c-diindium trioxide, substitutional C on the O site, charge +2, C1 symmetry, local vibrational mode: the 2nd highest of 3, mainly a stretch of O-C
functional: r2SCAN
remark: its lab check passed, but had no case like this
¹²C→¹³C isotope shift of the harmonic frequency for the defect's C atom: -30.2 1/cm
Δω$_{harm}$ (¹⁶O → ¹⁸O at an O site 1.30 Å from the defect C): -26.4 1/cm

α-aluminum(III) oxide, pair made of substitutional Mg on the Al site and H in an interstitial position, charge 0, C1 symmetry, local vibrational mode: the 3rd highest of 3, a bend or wag of H across its bond to O
functional: r2SCAN
Δω$_{harm}$ (¹⁶O → ¹⁸O at an O site 1.00 Å from the defect H): -4.5 1/cm

wurtzite aluminium nitride, H in an interstitial position, charge +1, C3v symmetry, local vibrational mode: the only one, mainly a stretch of N-H
functional: r2SCAN
deuterium isotopic shift Δν in the harmonic approximation (D substituted for the defect H): -972.4 1/cm
harmonic H/D frequency ratio with the defect's H replaced by D: 1.375
harmonic ¹⁴N → ¹⁵N isotope shift for an N atom 1.01 Å from the defect H atom: -6.6 1/cm

cubic gallium monophosphide, H in an interstitial position, charge -1, C3v symmetry, local vibrational mode: the highest of 2, mainly a stretch of Ga-H
functional: r2SCAN
remark: rough, as the stretch pulls hard on its neighbours
deuterium isotopic shift Δν in the harmonic approximation (D substituted for the defect H): -382.8 1/cm
harmonic H/D frequency ratio with the defect's H replaced by D: 1.407

elemental silicon-I, pair made of a substitutional Ge atom and N in an interstitial position, charge -1, C1 symmetry, local vibrational mode: the highest of 2, an asymmetric Si-N-Si stretch
functional: r2SCAN
harmonic wavenumber shift Δν for ¹⁵N-for-¹⁴N substitution at the defect's nitrogen atom: -33.0 1/cm

α-quartz silicon(IV) oxide (P3$_{2}$21), pair made of substitutional C on the Si site and Cu in an interstitial position, charge +2, C1 symmetry, local vibrational mode: the highest of 2
functional: r2SCAN
remark: its lab check passed, but had no case like this
¹²C→¹³C isotope shift of the harmonic frequency for the defect's C atom: -39.8 1/cm
Δω$_{harm}$ (¹⁶O → ¹⁸O at an O site 1.27 Å from the defect C): -17.7 1/cm

monoclinic HfZrO$_{4}$ (hafnium zirconate) (Pc), pair made of substitutional Sc on the Hf site and H in an interstitial position, polar orthorhombic phase, Hf and Zr in alternate (001) planes, charge -2, C1 symmetry, local vibrational mode: the 2nd highest of 3
functional: r2SCAN
deuterium isotopic shift Δν in the harmonic approximation (D substituted for the defect H): -371.0 1/cm
harmonic H/D frequency ratio with the defect's H replaced by D: 1.387

wurtzite GaN (P63mc), S on N's site next to interstitial H, charge 0, Cs symmetry, local vibrational mode: the highest of 3, mainly a stretch of Ga-H
functional: r2SCAN
deuterium isotopic shift Δν in the harmonic approximation (D substituted for the defect H): -540.0 1/cm
harmonic H/D frequency ratio with the defect's H replaced by D: 1.402

monoclinic HfO2 (P21/c), Zr on Hf's site next to interstitial O, charge 0, at a 3-fold site of O, C1 symmetry, local vibrational mode: the only one, mainly a stretch of O-O
functional: r2SCAN
remark: its lab check passed, but had no case like this
Δω$_{harm}$ (¹⁶O → ¹⁸O at the defect O): -25.2 1/cm
isotopic shift in harmonic frequency on substituting ¹⁸O for ¹⁶O at a site 1.48 Å from the defect's O: -26.1 1/cm

CuAu-I ordered InGaAs2 (P-4m2), interstitial H, In and Ga in alternate (001) planes (the real alloy is mostly random), charge +1, Cs symmetry, local vibrational mode: the 3rd highest of 3, a bend or wag of H across its bond to As
functional: r2SCAN
remark: less sure, as it changed much in a smaller cell
deuterium isotopic shift Δν in the harmonic approximation (D substituted for the defect H): -107.2 1/cm
harmonic H/D frequency ratio with the defect's H replaced by D: 1.356

diamond-cubic germanium, pair made of a substitutional S atom and O in an interstitial position, at the measured lattice, charge 0, C1 symmetry, local vibrational mode: the highest of 4, an asymmetric Ge-O-Ge stretch
functional: r2SCAN
Δω$_{harm}$ (¹⁶O → ¹⁸O at the defect O): -42.8 1/cm

beta-trisilicon tetranitride (P6$_{3}$/m), pair made of substitutional C on the Si site and substitutional C on the Si site, charge -4, C1 but nearly Cs symmetry, local vibrational mode: the 2nd highest of 5 found about its light atoms
functional: r2SCAN
remark: the structure may be metastable in r2SCAN; further local modes may be missing
harmonic isotopic shift Δν of the doubly labelled ¹³C₂ defect relative to the ¹²C₂ defect: -36.7 1/cm
harmonic ¹⁴N → ¹⁵N isotope shift for an N atom 1.19 Å from the defect C atom: -14.4 1/cm

m-zirconium(IV) oxide, pair made of substitutional C on the O site and substitutional Si on the Zr site, charge +2, at a 3-fold site of O, C1 symmetry, local vibrational mode: the highest of 2
functional: r2SCAN
remark: its lab check passed, but had no case like this
¹²C→¹³C isotope shift of the harmonic frequency for the defect's C atom: -26.8 1/cm
²⁸Si→³⁰Si isotope shift of the harmonic frequency for the defect's Si atom: -2.4 1/cm
Δω$_{harm}$ (¹⁶O → ¹⁸O at an O site 1.42 Å from the defect C): -9.7 1/cm

beta-gallium sesquioxide, pair made of substitutional Si on the Ga site and H in an interstitial position, charge 0, at a 4-fold site of Ga, C1 symmetry, local vibrational mode: the highest of 5, mainly a stretch of Si-H
functional: r2SCAN
remark: rough, as the stretch pulls hard on its neighbours
deuterium isotopic shift Δν in the harmonic approximation (D substituted for the defect H): -543.8 1/cm
harmonic H/D frequency ratio with the defect's H replaced by D: 1.394

4H-carborundum, pair made of substitutional N on the C site and N in an interstitial position, 4H polytype, charge 0, Cs symmetry, local vibrational mode: the highest of 5, shared by the defect's N and N
functional: r2SCAN
¹⁴N → ¹⁵N isotope shift of the harmonic frequency with both defect N atoms substituted: -40.6 1/cm

zinc-blende GaAs (F-43m), N on As's site next to interstitial H, charge +1, C3v symmetry, local vibrational mode: the highest of 4, mainly a stretch of N-H
functional: r2SCAN
deuterium isotopic shift Δν in the harmonic approximation (D substituted for the defect H): -896.0 1/cm
harmonic H/D frequency ratio with the defect's H replaced by D: 1.370
harmonic wavenumber shift Δν for ¹⁵N-for-¹⁴N substitution at the defect's nitrogen atom: -7.1 1/cm

monoclinic InGaZnO$_{4}$ (indium gallium zinc oxide) (P2/m), pair made of substitutional Al on the Ga site and a vacant Zn site, Ga and Zn ordered in rows, charge -2, C1 symmetry, local vibrational mode: the only one found about its light atoms, mainly a stretch of O-Al
functional: r2SCAN
remark: its lab check passed, but had no case like this
Δω$_{harm}$ (¹⁶O → ¹⁸O at an O site 1.77 Å from the defect Al): -32.3 1/cm

2H-moly disulfide (P6$_{3}$/mmc), H in an interstitial position, 2H polytype, at the measured lattice, charge -1, Cs symmetry, local vibrational mode: the 3rd highest of 3, a bend or wag of H across its bond to S
functional: r2SCAN
Δω$_{harm}$ (³²S → ³⁴S, one S at 1.43 Å from the defect H atom): -0.4 1/cm

zinc-blende aluminium arsenide (F$\bar{4}$3m), pair made of substitutional O on the As site and H in an interstitial position, charge 0, Cs symmetry, local vibrational mode: the 9th highest of 10 found about its light atoms, in a phonon gap
functional: r2SCAN
remark: its lab check passed, but had no case like this; further local modes may be missing
Δω$_{harm}$ (¹⁶O → ¹⁸O at the defect O): -1.8 1/cm

wurtzite zinc monoxide, pair made of substitutional Ag on the Zn site and H in an interstitial position, charge 0, Cs symmetry, local vibrational mode: the 4th highest of 4, mostly of atoms other than the defect's H, in a phonon gap
functional: r2SCAN
remark: its lab check passed, but had no case like this
deuterium isotopic shift Δν in the harmonic approximation (D substituted for the defect H): -8.4 1/cm
harmonic H/D frequency ratio with the defect's H replaced by D: 1.024
Δω$_{harm}$ (¹⁶O → ¹⁸O at an O site 0.98 Å from the defect H): -16.1 1/cm

cubic Y2O3 (Ia-3), Si on Y's site, charge +1, C2 symmetry, local vibrational mode: the 3rd highest of 4
functional: r2SCAN
remark: its lab check passed, but had no case like this
²⁸Si→³⁰Si isotope shift of the harmonic frequency for the defect's Si atom: -10.5 1/cm

2H-tungsten(IV) selenide, pair made of a vacant W site and H in an interstitial position, 2H polytype, at the measured lattice, charge -1, C2v symmetry, local vibrational mode: the 3rd highest of 3, a bend or wag of H across its bonds to W and W
functional: r2SCAN
remark: the ground state's spin is unsure; may depend on the cell's size and k-points
deuterium isotopic shift Δν in the harmonic approximation (D substituted for the defect H): -231.8 1/cm
harmonic H/D frequency ratio with the defect's H replaced by D: 1.409